DFT results

Compound  Symmetry  Case  Theory  PBEsol total energy minus that of the lower structure in the attempt's report [meV per atom]
tetragonal NiCaN  P4/mmm  compare: structure  PBEsol against the same structure  34